monoclinic ordered In0.2Ga0.8As0.6Sb0.4 (space group Cm) / DFT (PBE) / energy of mixing from In5As3Sb2 and Ga5As3Sb2 in the Cm structure 1.505 meV/atom